DFT results

Task: estimate the r2SCAN+rVV10 result for BiSbTe2Se in R3m.
Answer: formation energy per atom -0.24 eV per atom

Q: What does HSE06 give for In5Ta5O4(CN2)F20 in P4mm?
A: The formation energy per atom is -2.63 eV per atom.

Task: estimate the r²SCAN result for WC-type TaAs.
Answer: volume 17.4 Å3/atom

Task: estimate the HSE06, on the structure from r2SCAN, of the electrons alone, at long wavelengths result for Cu6Cr3RhMo4O24 in R-3.
Answer: refractive index n 2.776 and refractive index anisotropy (Δn) 0.041

Q: What does r2SCAN+U give for LuCuO3 in Pnma?
A: The formation energy per atom is -2.25 eV per atom.

Task: estimate the HSE06 result for α-Ca3N2.
Answer: calculated minimum vertical gap between the valence and conduction bands 2.09 eV
Experiment gives it a band gap of 1.55 eV (α, anti-bixbyite).

Task: estimate the r2SCAN+rVV10 result for rutile SnO2 in P4_2/mnm.
Answer: formation energy per atom -1.95 eV per atom
Experiment gives it a formation enthalpy of -577.6 kJ/mol (298 K).

Q: What does r²SCAN give for AlB2-type TaB2 in P6/mmm?
A: The current spin polarization P (majority minus minority) is 0.00 %, the minimum plasma frequency over all directions is 9.35 eV, the maximum plasma frequency over all directions is 9.65 eV, the ρ × λ is 5.8 10⁻¹⁶ Ω m², the product of bulk resistivity and mean free path along the most favourable axis is 5.6 10⁻¹⁶ Ω m² and the ρλ figure of merit along the least favorable axis is 5.9 10⁻¹⁶ Ω m².